crystal & space group & theory & remark & excess enthalpy over a mechanical mixture of F$\bar{4}$3m UPdAu$_{4}$ and F$\bar{4}$3m UPtAu$_{4}$ [meV per atom] \\
\hline
cubic U-Pd-Pt-Au compound U$_{4}$Pd$_{3}$PtAu$_{16}$ & #215 & GGA-PBEsol & doubtful: the cell and its end members may not have kept one structure & -37.57 \\